Calculations on BAlAsSb (space group Pmm2) with DFT-PBEsol yield a lowest zone-center optical phonon frequency (negative if imaginary) of 74.62 cm-1.
Calculations on ordered AlP₀.₅As₀.₅ (space group R3m) with GW (G0W0 from PBE) yield a theoretical energy gap of 2.1 eV.
With DFT-PBEsol, we obtain for Y₃PbC (space group Pm3̄m) an electronic density of states near the Fermi level (within about 0.2 eV) of 0.465 states/eV per atom.
With BLYP, we obtain for LaTaO₄ (space group P2/c) (lattice parameters set to YTaO₄ values) a theoretical energy gap of 3.9 eV.
Calculations on ordered Ga₀.₂₅Al₀.₇₅Sb₀.₅As₀.₅ (space group Pm) (under uniaxial strain of +2% in the [010] direction) with PET-OMat-S (machine-learned potential) yield an energy difference ΔE with respect to the unstrained lattice of 2.563 meV atom⁻¹ and an applied uniaxial stress (σ > 0 for tension) of 1.542 GPa.
With DFT-PBEsol, we obtain for MgSnZn₂O₄ (space group P4̄2m) (uniaxial [001] strain of +1.6%, laterally clamped) an energy difference ΔE with respect to the unstrained lattice of 1.178 meV atom⁻¹ and an applied uniaxial stress (σ > 0 for tension) of 2.154 GPa.
With DFT-PBEsol, we obtain for Mn2FePdNi12 (space group Pmmm) a mean atomic volume of 11 A^3/atom.
In experiments on MnAs (P63/mmc), the ordered moment is 3.4 μB (NiAs type, for Mn). With DFT-PBE, we obtain for MnAs (space group P63/mmc) an electronic density of states near the Fermi level (within about 0.2 eV) of 0.702 states/eV per atom, an electron spin polarization in an energy window around EF of -16.45 % and a largest local spin magnetic moment μ_spin of 2.514 μB.